Simulation summary

rev-vdW-DF2 predicts that the dissociation of adsorbed RuI2 into adsorbed RuI and I on Ru(0001) has a Ru-I bond length in the transition state (breaking bond) of 3.18 Å, a rigid-slab imaginary frequency at the first-order saddle point, given as a positive number of 44 cm⁻¹, a transition-state net Bader charge of the adsorbate of -0.28 e and a zero-point energy correction to the forward activation energy of 0.00 eV.